Calculated properties

DFT-PBE gives cubic RuTiBa2O6 (Fm-3m, no. 225) (initial structure: I4/m) a N(E_F) of 0.234 states/eV per atom and an E − E(Fm-3m) of 0.00 meV atom⁻¹. DFT-PBEsol predicts that rhombohedral PdMn (R-3m, no. 166) (remark: not the ground state) has a N(E_F) of 0.748 states/eV per atom, a spin polarization ratio near the Fermi energy of -48.08 %, a largest single-site spin moment (m_max) of 3.546 μB and an E − E(CsCl-type) of 144.7 meV atom⁻¹. When PdMn (CuAuI type, P4/mmm) is measured, the ordered moment is 4.4 μB (for Mn, 298 K, neutron diffraction). DFT-PBEsol gives CuPt-ordered Ga2AsSb (R3m) a N(E_F) of 0.018 states/eV per atom. DFT (LDA) gives Sn2CGe (P-4m2) a N(E_F) of 0.085 states/eV per atom. DFT-PBEsol gives trigonal Ga3AlN2P2 (P3m1, no. 156) (under biaxial strain of +2.4% in the (0001) plane, other dimensions fixed) a N(E_F) of 0.103 states/eV per atom, a strain-induced change in total energy of 13.18 meV atom⁻¹ and a mean in-plane stress σ_∥ (positive = tensile) of 5.386 GPa. SCAN predicts that hcp Al (P63/mmc) has a N(E_F) of 0.407 states/eV per atom and a total energy with respect to the face-centered cubic phase of 25.12 meV atom⁻¹. DFT-r2SCAN gives tetragonal nickel titanium (P4/nmm, no. 129) ((001)-plane biaxial strain: +3%) a N(E_F) of 1.410 states/eV per atom and an average electron speed at the Fermi level of 1.985 10⁵ m/s. DFT-r2SCAN gives NiAs-type BiRh a N(E_F) of 0.573 states/eV per atom and an average electron speed at the Fermi level of 6.905 10⁵ m/s. optB88-vdW predicts that MoIrO6 (P4/mmm) (at 20 GPa) has a N(E_F) of 0.313 states/eV per atom. DFT-r2SCAN predicts that hexagonal ZrMoC2 (P6_3mc, no. 186) (under an applied pressure of 6 GPa) (remark: doubtful) has a N(E_F) of 0.555 states/eV per atom. WC predicts that cubic HgMoTa2 (Fm-3m, no. 225) (remark: doubtful) has a N(E_F) of 0.262 states/eV per atom and an average electron speed at the Fermi level of 2.410 10⁵ m/s. DFT-PBE gives orthorhombic VMoSi2 (Cmmm, no. 65) a N(E_F) of 0.759 states/eV per atom and an average electron speed at the Fermi level of 4.729 10⁵ m/s. RPBE gives cubic InPdLi2 (F-43m, no. 216) a N(E_F) of 0.392 states/eV per atom and an average electron speed at the Fermi level of 8.617 10⁵ m/s. DFT-r2SCAN predicts that cubic VSi (Fm-3m, no. 225) has a N(E_F) of 0.923 states/eV per atom, an average electron speed at the Fermi level of 4.018 10⁵ m/s, a modulus of rigidity (Hill average) of 26.41 GPa, an E_VRH of 74.70 GPa, a stiffness matrix element C11 of 316.3 GPa and a stiffness matrix element C12 of 58.80 GPa. DFT-PBE predicts that hexagonal MoZrP (P-62m, no. 189) ((0001)-plane biaxial strain: +1.6%) has a N(E_F) of 0.428 states/eV per atom. DFT-PBE gives a sheet of MgP2ZrS6 a N(E_F) of 0.501 states/eV per atom. DFT-PBE gives tetragonal bismuth orthovanadate (P-4m2, no. 115) a N(E_F) of 0.166 states/eV per atom. DFT-PBEsol gives tetragonal Co4Ni4CN (P4/mmm, no. 123) a N(E_F) of 1.563 states/eV per atom and a spin polarization ratio near the Fermi energy of -75.46 %. PBE+D3 gives hexagonal gallium(III) arsenide (P6_3/mmc, no. 194) a N(E_F) of 0.418 states/eV per atom, an average electron speed at the Fermi level of 8.137 10⁵ m/s and an energy relative to zinc blende of 333.2 meV atom⁻¹. TPSS predicts that orthorhombic AlGaNP (Pmm2, no. 25) (uniaxial ε_[100] = +1%, ε_⊥ = 0) has a N(E_F) of 0.020 states/eV per atom. SCAN predicts that cubic NiFe3N (Pm-3m, no. 221) (under an applied pressure of 4.5 GPa) has a N(E_F) of 0.679 states/eV per atom, a spin polarization ratio near the Fermi energy of -71.83 % and a largest single-site spin moment (m_max) of 2.602 μB. LDA (VWN) gives Mn2PBr (P3m1) a N(E_F) of 0.537 states/eV per atom, an average electron speed at the Fermi level of 1.901 10⁵ m/s, a spin polarization ratio near the Fermi energy of -37.45 % and a largest single-site spin moment (m_max) of 3.470 μB. DFT-PBE gives hexagonal AlW2N (P6_3/mmc, no. 194) a N(E_F) of 0.483 states/eV per atom. vdW-DF-cx gives orthorhombic MoW (Cmmm, no. 65) ((100)-plane biaxial strain: -2%) a N(E_F) of 0.552 states/eV per atom and an average electron speed at the Fermi level of 8.152 10⁵ m/s. WC predicts that hexagonal gallium(III) nitride (P-6m2, no. 187) has a N(E_F) of 0.294 states/eV per atom and an average electron speed at the Fermi level of 4.941 10⁵ m/s. DFT-PBE gives cubic tungsten (Im-3m, no. 229) a N(E_F) of 0.419 states/eV per atom and an average electron speed at the Fermi level of 8.326 10⁵ m/s. DFT (LDA) predicts that MnP-type nickel monosilicide (Pnma, no. 62) has a N(E_F) of 0.261 states/eV per atom. DFT-PBE gives FePt3B4 (Pm) a N(E_F) of 0.356 states/eV per atom, a spin polarization ratio near the Fermi energy of -2.64 % and a largest single-site spin moment (m_max) of 0.876 μB. WC predicts that RbAu5 (P6/mmm) has a N(E_F) of 0.223 states/eV per atom. DFT-r2SCAN predicts that trigonal Sn2Si3Ge4C (P3m1, no. 156) (under an applied pressure of 2 GPa) (remark: doubtful: the k-mesh, or the interpolation on it, may be too coarse) has a N(E_F) of 0.207 states/eV per atom. DFT-PBEsol predicts that tetragonal NbBiPb2O6 (P4/mmm, no. 123) has a N(E_F) of 0.210 states/eV per atom. DFT-PBEsol predicts that orthorhombic AuCoMg (Amm2, no. 38) has a N(E_F) of 0.782 states/eV per atom, a spin polarization ratio near the Fermi energy of -55.54 % and a largest single-site spin moment (m_max) of 1.613 μB.